DFT results

compound	space group	case	functional	a-axis length [Å]	unit-cell edge length b [Å]	cell length c [Å]	average distance from the impurity site to the 4 nearest atoms [Å]	lattice volume change on a per-atom basis [%]
orthorhombic Ag3 As1 Se4	Pmn21, #31	Bi_{As} defect, substitution level 1/4	r2SCAN	8.238	7.315	6.916	2.662	2.898